Calculated properties

At the PBEsol level, Mn_2 on OH-covered monoclinic HfO2(-111) (terminal OH: 2.3 nm⁻², bridging OH: 2.3 nm⁻²) (most stable cluster geometry obtained, surface reaction not included) (remark: the same calculation in r2SCAN+rVV10 missed its lab check; may include a change of the surface itself; a cluster changed between flat and heaped in this method; its magnetic state differs between methods) shows an island binding energy per atom with respect to well-separated adatoms (> 0 if bound) of 0.56 eV, a dissociation energy for loss of one atom as an isolated adatom of 1.12 eV and an average binding energy per atom of the supported cluster, free-atom reference (positive = bound) of 1.92 eV. According to r2SCAN with HSE06 band edges, phosphorus substituting for antimony in ordered AlSb0.125As0.875 (F-43m) (ordered alloy, at the chemical-potential limit that minimizes the defect formation energy, μ_P = -0.95 eV and μ_Sb = 0 eV referenced to the elements) (remark: not checked against measurements) has a formation energy at the VBM for charge state 0 of -0.36 eV and a defect formation energy E^f for a mid-gap Fermi level of -0.36 eV. According to PBEsol on HSE06 geometries, the bismuth–vacancy pair (E center) (Bi(Si)–V(Si)) in diamond cubic silicon (Fd-3m) (charge +1, spin 1, about Cs symmetry, nucleus: Si with 4 Si at 2.35 to 2.36 Å, 5.89 Å from the atom with the most spin, mean of 2 alike) (remark: the ground state is unsure; not a gapped ground state in this method) has a site spin magnetisation (Voronoi-cell integration) of 0.014 electrons. At the r2SCAN on HSE06 geometries level, the lanthanum–oxygen complex (La(Al)–O(i)) in corundum (alumina) (charge -1, spin 1/2, about C1 symmetry, nucleus: Al with 6 O at 1.82 to 2.18 Å, 1.85 Å from the atom with the most spin) (remark: this charge is never the stable one; the isotropic part lacks core polarization) shows a ²⁷Al isotropic hyperfine coupling constant of -12.1 MHz and an axial part b of the aluminum-27 hyperfine interaction (A∥ = A_iso + 2b) of 0.74 MHz.